Calculations on Ca₃Ag₂Zn₂Sb₄ [No. 164] with r2SCAN+rVV10 yield an interband ε2 (3 eV) of 24 and an interband ε2 (5 eV) of 8.2.

With DFT-r2SCAN, we obtain for WFeNiIr [No. 119] an interband ε2 (3 eV) of 28 and an interband ε2 (5 eV) of 11.

Calculations on Ba₂MgZn₃ [No. 63] with DFT-r2SCAN yield an interband ε2 (0.5 eV) of 48, an interband ε2 (0.75 eV) of 30, an interband ε2 (1 eV) of 24, an interband ε2 (1.25 eV) of 25, an interband ε2 (1.5 eV) of 22 and an interband ε2 (2 eV) of 19.

Calculations on BaNiPdSb2 [I-4m2] with DFT-r2SCAN yield an interband ε2 (0.5 eV) of 25, an interband ε2 (0.75 eV) of 13, an interband ε2 (1 eV) of 13, an interband ε2 (1.25 eV) of 19, an interband ε2 (1.5 eV) of 17 and an interband ε2 (2 eV) of 10.

Calculations on NbMnSi [No. 189] with DFT-r2SCAN yield an interband ε2 (3 eV) of 15 and an interband ε2 (5 eV) of 9.8.

With DFT-r2SCAN, we obtain for CaYPd₄ [No. 216] an interband ε2 (0.5 eV) of 56, an interband ε2 (0.75 eV) of 52, an interband ε2 (1 eV) of 39, an interband ε2 (1.25 eV) of 26, an interband ε2 (1.5 eV) of 29 and an interband ε2 (2 eV) of 17.

With DFT-r2SCAN, we obtain for SrPd₆Al₄ [No. 187] an interband ε2 (0.5 eV) of 107, an interband ε2 (0.75 eV) of 46, an interband ε2 (1 eV) of 32, an interband ε2 (1.25 eV) of 26, an interband ε2 (1.5 eV) of 23 and an interband ε2 (2 eV) of 12.

Calculations on LaPdAuSn [No. 164] with DFT-r2SCAN yield an interband ε2 (3 eV) of 11 and an interband ε2 (5 eV) of 8.7.

With DFT-r2SCAN, we obtain for Au₆AlSn [No. 12] an interband ε2 (3 eV) of 9.8 and an interband ε2 (5 eV) of 4.6.

Calculations on Hf₃Pd₂Ga₄ [No. 12] with DFT-r2SCAN yield an interband ε2 (0.5 eV) of 64, an interband ε2 (0.75 eV) of 47, an interband ε2 (1 eV) of 34, an interband ε2 (1.25 eV) of 24, an interband ε2 (1.5 eV) of 23 and an interband ε2 (2 eV) of 17.

With DFT-r2SCAN, we obtain for InGa₄ [No. 139] an interband ε2 (0.5 eV) of 85, an interband ε2 (0.75 eV) of 59, an interband ε2 (1 eV) of 62, an interband ε2 (1.25 eV) of 63, an interband ε2 (1.5 eV) of 58 and an interband ε2 (2 eV) of 45.

With DFT-r2SCAN, we obtain for SrCa2GeO [P4/mmm] an interband ε2 (3 eV) of 11 and an interband ε2 (5 eV) of 4.8.

With DFT-r2SCAN, we obtain for CaRh3Si2 [Imma] an interband ε2 (3 eV) of 8.8 and an interband ε2 (5 eV) of 7.6.

Calculations on CaScZn₂ [No. 123] with DFT-r2SCAN yield an interband ε2 (3 eV) of 13 and an interband ε2 (5 eV) of 4.1.

Calculations on Rh₂SnSi [No. 59] with DFT-r2SCAN yield an interband ε2 (0.5 eV) of 13, an interband ε2 (0.75 eV) of 12, an interband ε2 (1 eV) of 20, an interband ε2 (1.25 eV) of 26, an interband ε2 (1.5 eV) of 21 and an interband ε2 (2 eV) of 14.

With r2SCAN+rVV10, we obtain for Cs₂RbSnSb₂ [No. 72] an interband ε2 (0.5 eV) of 0.27, an interband ε2 (0.75 eV) of 0.11, an interband ε2 (1 eV) of 2.0, an interband ε2 (1.25 eV) of 6.6, an interband ε2 (1.5 eV) of 5.8 and an interband ε2 (2 eV) of 4.9.